DFT results

Q: What does r2SCAN+D4 give for C₈H₁₈As₂O₄ (C2/m)?
A: The V/N is 10.6 Å3/atom.